Simulation summary

Within DFT (LDA), Pt7Ge2Si2 (P3m1) is found to have a V/N of 16 Å³ per atom.